Computed values

Formula & Symmetry & System & Theory & Result \\
\hline
tetragonal YZrSb & I4/mmm & antimony-site lead, 1 in 10 & DFT-r2SCAN & unit-cell parameter a 4.284 Å; cell length c 16.68 Å; average bond length at the dopant site (9 nearest neighbors) 3.129 Å; per-atom volume change ΔV/V$_{0}$ 0.497 % \\
triclinic BaAg$_{10}$Zn$_{2}$ & P-1 & neutral zinc vacancy, 26-atom cell & DFT-r2SCAN & mean radial displacement of the defect's first coordination shell (positive outward) -0.030 Å; largest displacement magnitude among host-lattice atoms 0.110 Å \\
cubic CrIr$_{3}$ & Pm-3m & iridium-site nickel, 8.33% Ni & DFT-r2SCAN & DOS within ~0.4 eV of E$_{F}$ 0.715 states/eV per atom; DOS spin polarization near E$_{F}$ 37.05 %; net spin magnetization integrated over the cell 5.927 Bohr magnetons; largest on-site spin moment 2.404 Bohr magnetons \\
trigonal Hf$_{2}$CoCu$_{3}$Al$_{2}$ & P3m1 & copper-site nickel (next to 3 Al, 3 Co, 1 Cu and 4 Hf), 1 in 12 & DFT-HSE06 & DOS within ~0.4 eV of E$_{F}$ 0.376 states/eV per atom \\